Calculated properties

compound, symmetry, system, theory, remark, highest zone-center phonon [cm⁻¹]
Ca₂Au, Cmce, -1% uniaxial strain along [100], HISS, without LO-TO splitting, 175
YZnSn2, P4/nmm, +0.5% biaxial strain in the (001) plane, MACE-MPA-0 (machine-learned potential), without LO-TO splitting, 166